Calculations on SrAuSi (P6̄m2, #187) with GGA-PBEsol (remark: without LO-TO splitting) yield a highest-frequency Γ mode without LO–TO splitting of 291 cm⁻¹.

With HSE, we obtain for Al₆Si₅ (R3̄c, #167) (remark: without LO-TO splitting) a highest-frequency Γ mode without LO–TO splitting of 440 cm⁻¹.

With GGA-PBEsol, we obtain for NaInSnF6 (P312) (+1% biaxial strain in the (0001) plane) (remark: without LO-TO splitting) a highest-frequency Γ mode without LO–TO splitting of 517 cm⁻¹.

Calculations on NiW₃B₄ (Cm, #8) (+1.8% [100]/[010] shear strain) with MACE-MPA-0 (machine-learned potential) (remark: without LO-TO splitting) yield a highest-frequency Γ mode without LO–TO splitting of 570 cm⁻¹.